compound  symmetry  method  interband ε<sub>2</sub> at 0.5 eV  interband ε<sub>2</sub> at 0.75 eV  interband ε<sub>2</sub> at 1 eV  interband ε<sub>2</sub> at 1.25 eV  interband ε<sub>2</sub> at 1.5 eV  interband ε<sub>2</sub> at 2 eV
In<sub>2</sub>Ag<sub>3</sub>Sc<sub>4</sub>  C2/m  r²SCAN  59  41  29  23  20  18